gas-phase dissociative ionization e⁻ + SiH2(NMe2) → SiH(NMe2) + H⁺ + 2 e⁻ by ωB97M-V//ωB97X-D3(BJ) (remark: not checked against measurements) → thermodynamic threshold energy at 0 K 15.49 eV
tantalum silicide TaSi₂ in P6₂22, tantalum-on-silicon-site plus silicon monovacancy pair by RPBE (remark: the same calculation in r2SCAN missed its lab check on diffusion in compounds) → E_f,eff (300 °C, stoichiometric composition) 3.56 eV